Relaxed structures from a DFT study of Zn on Ga's site at the Ga core of the perfect 60° dislocation in GaAs (F-43m)

They can include metastable forms and reference structures, such as a clean host or a free molecule. Learned potentials proposed many of the starting structures, and made any amorphous part.

The defect in the dipole's cell (As288Ga287Zn), relaxed in r2SCAN:
576
Lattice="18.9511 -19.7375 -0.8986 22.6495 19.7375 0.508 0 0 16.0337" pbc="T T T"
As 24.814 -0.43 -0.233
As 23.013 -3.708 0.008
Ga 18.335 -2.878 -0.006
Ga 25.321 -2.867 0.016
Ga 23.18 -6.171 0.139
As 16.097 -3.752 0.083
As 20.645 -16.859 0.21
Ga 23.024 -16.024 0.205
As 23.19 -13.557 0.236
As 25.608 -10.273 0.23
Ga 20.927 -9.453 0.221
As 20.872 -6.992 0.161
As 27.958 -6.917 0.206
Ga 16.267 -6.193 0.222
As 30.336 -3.427 0.192
Ga 16.111 -16.042 0.269
As 16.274 -13.585 0.329
Ga 25.554 -12.763 0.25
Ga 18.577 -12.743 0.266
As 18.623 -10.286 0.267
Ga 27.955 -9.434 0.269
Ga 30.3 -5.977 0.271
Ga 14.067 -9.482 0.387
As 14.011 -7.059 0.39
Ga 11.644 -3.015 0.414
As 11.138 -0.641 0.384
As 11.784 -10.293 0.514
Ga 32.882 -2.707 0.497
Ga 9.475 -6.369 0.621
As 7.162 -7.05 0.727
As 9.471 -3.986 0.747
As 40.434 -0.436 0.659
Ga 35.879 0.437 0.7
As 33.471 -0.293 0.786
As 36.453 2.862 0.845
Ga 5.171 -2.855 0.877
Ga 1.2 0.441 1.045
Ga 32.119 3.943 1.025
Ga 34.438 7.037 0.965
As 5.709 -0.438 1.073
Ga 8.133 0.334 1.068
As 8.822 2.746 1.138
As 29.921 3.023 1.129
As 32.131 6.339 1.068
As 11.315 6.006 1.25
Ga 27.565 7.077 1.245
Ga 29.815 10.279 1.166
Ga 11.357 3.455 1.265
Ga 13.652 6.928 1.326
As 13.657 9.449 1.275
As 27.521 9.498 1.261
Ga 16.003 10.274 1.348
Ga 25.332 13.589 1.341
Ga 25.459 3.732 1.418
As 18.406 6.152 1.408
As 25.316 6.182 1.355
Ga 20.714 6.981 1.405
As 20.67 9.443 1.377
Ga 22.975 10.28 1.352
As 23.028 12.738 1.381
As 16.065 12.761 1.354
Ga 18.425 13.558 1.395
As 25.504 16.042 1.421
As 14.444 -0.54 1.544
As 16.253 2.837 1.463
As 23.215 2.859 1.508
Ga 18.557 3.686 1.493
As 18.624 16.022 1.456
Ga 20.997 16.864 1.464
As 21.358 -0.44 1.748
Ga 16.675 0.388 1.667
Ga 23.618 0.416 1.732
As 28.251 -0.372 1.772
As 19.516 -3.715 2.021
Ga 21.795 -2.881 1.983
As 26.592 -3.673 2.061
Ga 14.931 -2.925 2.069
Ga 28.923 -2.748 2.106
Zn 30.227 0.83 2.148
Ga 19.533 -16.024 2.221
Ga 22.038 -12.735 2.24
As 22.09 -10.271 2.228
Ga 24.42 -9.456 2.223
As 17.42 -7.012 2.226
As 24.382 -6.984 2.159
Ga 19.699 -6.17 2.157
Ga 26.707 -6.142 2.185
As 17.199 -16.884 2.259
As 19.708 -13.566 2.263
Ga 15.179 -12.73 2.346
As 29.119 -10.314 2.293
Ga 17.483 -9.459 2.276
As 31.477 -6.88 2.306
As 15.2 -10.295 2.376
Ga 12.87 -6.265 2.411
As 12.748 -3.851 2.398
Ga 10.637 -9.524 2.54
Ga 33.855 -6.116 2.452
As 34.021 -3.635 2.5
As 10.613 -7.124 2.599
Ga 36.454 -2.86 2.567
As 36.987 -0.431 2.675
Ga 39.357 0.417 2.67
Ga 6.074 -6.207 2.755
Ga 8.461 -3.092 2.792
As 6.159 -3.776 2.857
Ga 32.457 0.706 2.872
Ga 35.445 3.786 2.866
As 35.541 6.21 2.948
As 2.272 -0.413 3.046
As 33.172 3.057 2.991
As 9.048 -0.725 3.095
Ga 4.649 0.438 3.076
As 5.204 2.866 3.107
Ga 7.653 3.624 3.137
Ga 28.792 3.875 3.113
Ga 30.992 7.107 3.087
As 30.963 9.512 3.147
As 7.76 6.115 3.161
As 28.717 6.291 3.222
Ga 10.14 6.896 3.233
As 12.668 2.708 3.308
As 24.114 9.454 3.349
Ga 12.488 10.328 3.257
Ga 26.395 10.306 3.28
As 26.426 12.743 3.329
Ga 13.145 0.239 3.427
As 26.614 2.901 3.421
Ga 14.989 3.639 3.423
As 14.879 6.125 3.354
As 21.884 6.158 3.414
Ga 17.208 6.968 3.398
Ga 24.166 7.002 3.361
As 17.18 9.445 3.362
Ga 19.509 10.264 3.38
As 19.572 12.731 3.398
Ga 21.901 13.565 3.394
Ga 24.433 16.891 3.44
As 19.767 2.858 3.523
Ga 22.046 3.7 3.496
As 22.099 16.024 3.46
As 17.897 -0.443 3.719
Ga 20.159 0.41 3.714
Ga 27.031 0.467 3.691
As 24.802 -0.435 3.785
As 23.011 -3.71 4.018
Ga 18.336 -2.878 4.003
Ga 25.318 -2.869 4.016
Ga 23.179 -6.173 4.147
As 16.097 -3.751 4.092
As 20.644 -16.859 4.219
Ga 23.024 -16.024 4.214
As 23.19 -13.557 4.244
As 25.608 -10.272 4.238
Ga 20.927 -9.453 4.23
As 20.872 -6.992 4.17
As 27.961 -6.916 4.212
Ga 16.268 -6.193 4.23
As 30.342 -3.42 4.182
Ga 16.119 -16.038 4.276
As 16.276 -13.582 4.337
Ga 25.555 -12.762 4.259
Ga 18.578 -12.742 4.274
As 18.623 -10.285 4.276
Ga 27.956 -9.433 4.278
Ga 30.303 -5.971 4.276
Ga 14.069 -9.48 4.394
As 14.012 -7.057 4.398
Ga 11.644 -3.015 4.422
As 11.137 -0.641 4.393
As 11.785 -10.288 4.522
Ga 32.899 -2.725 4.501
Ga 9.474 -6.369 4.63
As 7.162 -7.051 4.735
As 40.429 -0.434 4.673
As 33.582 -0.324 4.744
Ga 35.952 0.434 4.701
As 9.47 -3.986 4.755
As 36.464 2.867 4.847
Ga 5.171 -2.855 4.886
Ga 32.143 3.971 5.004
Ga 34.442 7.043 4.969
As 5.71 -0.438 5.082
Ga 8.134 0.334 5.077
Ga 1.197 0.442 5.056
As 8.822 2.746 5.146
As 29.893 3.141 5.15
As 32.13 6.36 5.073
Ga 27.569 7.065 5.242
Ga 29.815 10.277 5.173
Ga 11.357 3.455 5.273
As 11.315 6.006 5.258
Ga 13.652 6.928 5.335
As 13.657 9.449 5.282
As 27.523 9.489 5.265
Ga 25.332 13.59 5.349
Ga 25.461 3.733 5.411
As 18.406 6.153 5.417
As 25.317 6.182 5.361
Ga 20.714 6.981 5.413
As 20.67 9.443 5.385
Ga 16.003 10.275 5.357
Ga 22.975 10.279 5.36
As 23.029 12.738 5.389
As 16.064 12.762 5.362
Ga 18.424 13.559 5.405
As 25.505 16.043 5.429
As 16.253 2.837 5.471
As 23.217 2.86 5.516
Ga 18.558 3.686 5.502
As 18.624 16.023 5.467
Ga 20.996 16.865 5.474
As 14.444 -0.54 5.553
Ga 16.675 0.388 5.676
Ga 23.616 0.418 5.745
As 21.358 -0.439 5.762
As 28.275 -0.354 5.757
Ga 30.304 0.888 5.908
As 19.517 -3.715 6.03
Ga 21.795 -2.88 5.992
As 26.606 -3.653 6.066
Ga 14.931 -2.925 6.077
Ga 28.954 -2.757 6.112
Ga 19.535 -16.022 6.231
Ga 22.04 -12.732 6.249
As 22.094 -10.267 6.237
Ga 24.425 -9.45 6.231
As 17.42 -7.013 6.235
As 24.39 -6.974 6.167
Ga 19.699 -6.17 6.166
Ga 26.718 -6.131 6.19
As 17.202 -16.883 6.269
As 19.71 -13.563 6.272
As 29.119 -10.315 6.301
Ga 17.482 -9.461 6.284
As 31.476 -6.881 6.312
Ga 15.177 -12.733 6.354
As 15.199 -10.297 6.384
Ga 12.871 -6.263 6.419
As 12.748 -3.85 6.406
Ga 10.639 -9.521 6.549
Ga 33.855 -6.12 6.464
As 34.02 -3.638 6.517
As 10.614 -7.122 6.607
Ga 36.454 -2.861 6.579
As 36.991 -0.433 6.706
Ga 39.362 0.418 6.693
Ga 32.573 0.706 6.743
Ga 6.074 -6.208 6.763
Ga 8.461 -3.093 6.8
As 6.159 -3.776 6.865
Ga 35.451 3.781 6.866
As 33.162 3.072 6.983
As 35.537 6.206 6.953
As 9.048 -0.725 7.103
As 2.273 -0.413 7.055
Ga 4.65 0.438 7.084
As 5.205 2.866 7.115
Ga 7.653 3.624 7.145
Ga 30.996 7.114 7.099
Ga 28.768 3.905 7.176
As 7.76 6.115 7.169
As 28.716 6.313 7.24
Ga 10.14 6.895 7.241
As 30.964 9.516 7.157
As 12.667 2.708 7.316
Ga 12.488 10.327 7.265
Ga 26.396 10.302 7.285
As 26.426 12.74 7.336
Ga 13.144 0.239 7.435
As 26.603 2.914 7.433
Ga 14.988 3.639 7.432
As 14.879 6.125 7.363
As 21.885 6.159 7.422
Ga 17.207 6.967 7.407
Ga 24.167 7.001 7.369
As 17.18 9.445 7.37
As 24.114 9.453 7.356
Ga 19.509 10.264 7.389
As 19.573 12.73 7.407
Ga 21.901 13.564 7.402
Ga 24.433 16.891 7.448
As 19.769 2.858 7.531
Ga 22.047 3.701 7.503
As 22.1 16.024 7.469
As 17.896 -0.443 7.729
Ga 20.158 0.411 7.724
Ga 27.065 0.499 7.718
As 24.836 -0.427 7.786
As 23.018 -3.704 8.026
Ga 18.336 -2.878 8.012
Ga 25.327 -2.865 8.026
As 16.097 -3.752 8.1
As 20.646 -16.859 8.228
Ga 23.025 -16.023 8.223
As 25.608 -10.271 8.246
Ga 20.929 -9.451 8.238
As 20.875 -6.989 8.178
As 27.96 -6.916 8.22
Ga 16.267 -6.193 8.239
Ga 23.184 -6.168 8.155
As 30.338 -3.43 8.198
Ga 16.117 -16.038 8.283
As 16.274 -13.583 8.345
As 23.191 -13.556 8.253
Ga 25.555 -12.762 8.268
Ga 18.578 -12.741 8.282
As 18.624 -10.284 8.284
Ga 27.955 -9.434 8.286
Ga 30.303 -5.983 8.285
Ga 14.068 -9.482 8.403
As 14.011 -7.058 8.406
Ga 11.644 -3.014 8.431
As 11.137 -0.64 8.402
As 11.785 -10.291 8.53
Ga 32.877 -2.732 8.509
Ga 9.475 -6.368 8.639
As 7.162 -7.05 8.744
As 40.437 -0.437 8.686
As 33.483 -0.307 8.744
Ga 35.901 0.442 8.705
As 9.471 -3.986 8.764
Ga 5.171 -2.855 8.894
As 36.455 2.867 8.854
Ga 32.142 3.961 9.02
Ga 34.443 7.039 8.978
As 5.71 -0.439 9.091
Ga 8.135 0.333 9.085
Ga 1.203 0.442 9.067
As 32.131 6.352 9.08
As 8.822 2.746 9.155
As 29.902 3.114 9.169
Ga 29.815 10.28 9.183
Ga 11.357 3.455 9.282
As 11.315 6.005 9.267
Ga 13.652 6.927 9.343
Ga 27.565 7.076 9.26
As 13.657 9.448 9.291
As 27.522 9.497 9.277
Ga 25.455 3.737 9.434
As 18.406 6.153 9.425
As 25.316 6.185 9.372
Ga 20.714 6.981 9.421
As 20.67 9.443 9.393
Ga 16.003 10.273 9.366
Ga 22.976 10.279 9.368
As 23.029 12.737 9.397
As 16.065 12.759 9.372
Ga 18.425 13.557 9.414
Ga 25.332 13.589 9.356
As 25.505 16.042 9.437
As 16.253 2.837 9.479
As 23.216 2.859 9.525
Ga 18.558 3.687 9.51
As 18.625 16.021 9.477
Ga 20.998 16.863 9.483
As 14.443 -0.54 9.561
Ga 16.673 0.388 9.684
Ga 23.631 0.419 9.749
As 21.369 -0.437 9.766
As 28.276 -0.355 9.789
As 19.52 -3.713 10.038
Ga 21.799 -2.879 10
As 26.608 -3.652 10.077
Ga 14.93 -2.925 10.086
Ga 28.956 -2.765 10.134
Ga 30.269 0.908 10.091
Ga 19.533 -16.023 10.238
As 22.094 -10.266 10.245
Ga 24.425 -9.449 10.24
As 17.421 -7.012 10.243
As 24.391 -6.973 10.176
Ga 19.7 -6.169 10.174
Ga 26.72 -6.131 10.201
As 17.198 -16.884 10.276
As 19.709 -13.563 10.28
Ga 22.039 -12.732 10.257
As 29.119 -10.314 10.309
Ga 17.484 -9.459 10.293
As 31.477 -6.882 10.323
Ga 15.179 -12.731 10.363
As 15.2 -10.295 10.393
Ga 12.87 -6.264 10.428
As 12.747 -3.851 10.415
Ga 33.855 -6.118 10.47
As 34.016 -3.634 10.521
Ga 10.639 -9.523 10.557
As 10.614 -7.124 10.616
Ga 36.451 -2.861 10.585
As 36.965 -0.429 10.7
Ga 39.347 0.419 10.692
Ga 6.075 -6.207 10.772
Ga 8.461 -3.092 10.809
Ga 32.57 0.728 10.808
As 6.16 -3.776 10.874
Ga 35.459 3.786 10.88
As 33.169 3.085 11.002
As 35.538 6.21 10.964
As 9.049 -0.725 11.112
As 2.275 -0.414 11.066
Ga 4.651 0.438 11.094
As 5.205 2.866 11.124
Ga 30.998 7.11 11.11
Ga 7.653 3.624 11.154
Ga 28.771 3.903 11.197
As 7.76 6.115 11.178
As 28.717 6.312 11.248
Ga 10.14 6.895 11.25
As 30.965 9.513 11.165
As 12.668 2.708 11.325
Ga 12.489 10.325 11.274
Ga 26.394 10.308 11.296
As 26.426 12.744 11.345
Ga 13.144 0.238 11.444
As 26.604 2.913 11.447
Ga 14.989 3.639 11.44
As 14.879 6.125 11.371
As 21.884 6.158 11.431
Ga 17.208 6.967 11.416
Ga 24.165 7.002 11.381
As 17.18 9.444 11.379
As 24.114 9.454 11.365
Ga 19.51 10.263 11.398
As 19.573 12.729 11.416
Ga 21.902 13.564 11.411
As 19.769 2.858 11.539
Ga 22.047 3.701 11.515
As 22.1 16.023 11.479
Ga 24.434 16.89 11.457
As 17.897 -0.443 11.734
Ga 20.161 0.41 11.728
As 24.828 -0.43 11.799
Ga 27.055 0.496 11.751
As 23.018 -3.705 12.035
Ga 18.336 -2.877 12.019
Ga 25.327 -2.866 12.04
As 16.097 -3.752 12.108
As 20.643 -16.859 12.236
Ga 23.023 -16.024 12.231
Ga 20.929 -9.451 12.247
As 20.875 -6.989 12.186
As 27.96 -6.915 12.231
Ga 16.268 -6.193 12.247
Ga 23.183 -6.168 12.165
As 30.34 -3.43 12.214
Ga 16.118 -16.039 12.293
As 23.19 -13.557 12.261
Ga 25.554 -12.762 12.276
Ga 18.578 -12.741 12.291
As 18.624 -10.284 12.292
As 25.608 -10.271 12.255
Ga 27.955 -9.434 12.295
Ga 30.303 -5.984 12.296
As 16.275 -13.583 12.354
Ga 14.068 -9.482 12.412
As 14.011 -7.058 12.415
Ga 11.644 -3.015 12.439
As 11.137 -0.641 12.411
As 11.785 -10.291 12.54
Ga 32.883 -2.734 12.52
Ga 9.475 -6.369 12.647
As 40.423 -0.434 12.69
Ga 35.909 0.439 12.72
As 7.162 -7.051 12.752
As 9.471 -3.986 12.772
As 33.502 -0.315 12.771
Ga 5.172 -2.855 12.903
As 36.459 2.865 12.865
Ga 32.136 3.962 13.043
Ga 34.442 7.039 12.99
As 5.712 -0.439 13.099
Ga 8.136 0.334 13.094
Ga 1.194 0.442 13.072
As 32.13 6.353 13.094
As 8.823 2.746 13.163
As 29.896 3.121 13.192
Ga 29.816 10.277 13.192
Ga 11.357 3.455 13.29
As 11.316 6.005 13.275
Ga 27.563 7.077 13.269
As 13.658 9.448 13.3
As 27.521 9.498 13.283
As 18.406 6.152 13.434
As 25.316 6.183 13.381
Ga 13.652 6.927 13.351
Ga 20.714 6.98 13.43
As 20.67 9.442 13.402
Ga 16.003 10.275 13.374
Ga 22.975 10.279 13.377
As 23.029 12.737 13.406
As 16.063 12.763 13.38
Ga 18.424 13.559 13.422
Ga 25.332 13.59 13.366
As 25.506 16.042 13.446
As 16.253 2.837 13.488
As 23.217 2.86 13.534
Ga 18.558 3.686 13.518
Ga 25.461 3.734 13.455
As 18.621 16.024 13.484
Ga 20.994 16.865 13.491
As 14.445 -0.54 13.569
Ga 16.675 0.388 13.691
As 21.36 -0.439 13.772
As 28.275 -0.349 13.812
Ga 23.62 0.418 13.76
As 19.517 -3.714 14.045
Ga 21.796 -2.88 14.008
As 26.607 -3.65 14.089
Ga 14.931 -2.925 14.094
Ga 28.956 -2.759 14.15
Ga 30.268 0.916 14.128
Ga 19.532 -16.024 14.247
Ga 24.425 -9.45 14.249
As 24.39 -6.974 14.185
Ga 19.699 -6.17 14.182
Ga 26.719 -6.13 14.212
As 17.196 -16.884 14.286
As 19.709 -13.564 14.289
Ga 22.039 -12.733 14.266
As 22.094 -10.267 14.253
As 29.119 -10.315 14.318
Ga 17.483 -9.46 14.301
As 17.42 -7.012 14.252
As 31.476 -6.882 14.333
Ga 15.178 -12.731 14.372
As 15.199 -10.296 14.402
Ga 12.871 -6.264 14.436
As 12.748 -3.851 14.423
Ga 33.853 -6.115 14.48
As 34.014 -3.632 14.535
Ga 10.639 -9.522 14.567
As 10.614 -7.123 14.624
Ga 36.448 -2.858 14.594
As 36.963 -0.427 14.72
Ga 39.344 0.418 14.704
Ga 6.075 -6.208 14.78
Ga 8.461 -3.092 14.818
Ga 32.571 0.724 14.832
As 6.16 -3.776 14.882
Ga 35.459 3.784 14.89
As 33.172 3.083 15.016
As 35.539 6.208 14.973
As 9.048 -0.725 15.121
As 2.273 -0.414 15.069
Ga 4.65 0.438 15.1
As 5.204 2.865 15.132
Ga 30.996 7.109 15.125
Ga 7.653 3.624 15.162
Ga 28.788 3.912 15.242
As 7.76 6.115 15.186
As 30.966 9.513 15.175
As 12.668 2.708 15.333
As 28.712 6.32 15.255
Ga 10.14 6.895 15.258
Ga 12.488 10.326 15.283
Ga 26.394 10.306 15.305
Ga 14.989 3.639 15.449
As 14.879 6.125 15.38
As 21.884 6.158 15.439
Ga 17.208 6.967 15.424
Ga 24.166 7.003 15.39
As 17.18 9.445 15.387
As 24.113 9.454 15.374
Ga 19.51 10.263 15.405
As 19.573 12.73 15.423
As 26.426 12.742 15.354
Ga 21.901 13.564 15.419
Ga 13.146 0.239 15.452
As 19.767 2.858 15.548
As 26.616 2.906 15.459
Ga 22.046 3.7 15.523
As 22.1 16.023 15.484
Ga 24.433 16.891 15.464
As 17.896 -0.443 15.743
Ga 20.159 0.41 15.737
Ga 27.048 0.478 15.782
